First-principles data

1. BaRhIrAs2 in I-4m2: r²SCAN interband contribution to ε_2 at 0.5 eV 11, interband contribution to ε_2 at 0.75 eV 14, interband contribution to ε_2 at 1 eV 15, interband contribution to ε_2 at 1.25 eV 17, interband contribution to ε_2 at 1.5 eV 13, interband contribution to ε_2 at 2 eV 11
2. Ag5Ga3 in Pmm2: r²SCAN mean Bader atomic volume of silver 17.5 Å³, mean Bader atomic volume of gallium 16.2 Å³